Calculated properties

gaseous Co(CO)2(NO)(PH3)⁻ (doublet, anion of: dicarbonyl(nitrosyl)(phosphine)cobalt) was studied in ωB97X-D3(BJ), where its minimum bond angle θ(C–Co–P) equals 107 degrees, its maximum bond angle θ(C-Co-P) equals 111 degrees and its bond angle ∠(N–Co–P) equals 102 degrees.